Crystal	Space group	System	Method	Remark	Result	experiment
CdGeTeO6	P312	-	PBEsol	without LO-TO splitting	top zone-centre optical mode 684 cm-1	-
titanium(III) oxide (Ti2O3)	Immm	-	PBEsol	-	heat of formation -3.02 eV per atom	Ti2O3 (β, R-3c): formation enthalpy -1520.9 kJ/mol (298 K)
BaLaRu2Ge2	P4mm	-	BEEF-vdW	-	heat of formation -0.54 eV per atom	-
LaAgOSe	P4/nmm	-	HSE06	without LO-TO splitting	top zone-centre optical mode 441 cm-1	-
Ru5Ge	P2/m	-1% uniaxial strain along [010]	PBEsol+DMFT	-	largest long-lived d-shell local moment in the paramagnetic state 0.227 μB; largest instantaneous d-shell magnetic moment 1.579 μB; ratio of the quasiparticle effective mass to the band mass 1.229	-
CsNaSeF6	P312	-	TASK	doubtful	harmonic mean of the directional hole effective masses 6.620 m0	-
Mg3HgZn2Te6	P3m1	-	PET-OMat-S+D3(BJ) (machine-learned potential)	-	isotropic shear modulus μ (Hill approximation) 12.85 GPa; polycrystalline Young's modulus (Hill) 34.83 GPa; single-crystal elastic constant C11 57.64 GPa; single-crystal elastic constant C12 33.02 GPa; single-crystal elastic constant C13 27.33 GPa; single-crystal elastic constant C33 71.62 GPa	-
silver aluminum sulfide (AgAlS2)	P3m1	-1.5% (0001) biaxial strain	r2SCAN	without LO-TO splitting	top zone-centre optical mode 459 cm-1	-
Ag2SnS2Te	Cmc2_1	-	r2SCAN	-	computed electronic band gap 0.53 eV	-
Ti4Ir	I4/m	-	PBEsol	-	single-crystal elastic constant C33 235.1 GPa; single-crystal elastic constant C44 80.22 GPa; ν_H 0.303; v_L (polycrystal) 5.455 km/s; isotropic aggregate V_S 2.900 km/s; elastic Debye temperature θ_D 386.7 K	-
LaYV2O8	I-4m2	-	PET-OMat-S (machine-learned potential)	-	isotropic aggregate V_S 3.034 km/s; elastic Debye temperature θ_D 414.4 K	-
Rb2KTcO4	I-4	-	r²SCAN-L	-	computed electronic band gap 1.05 eV	-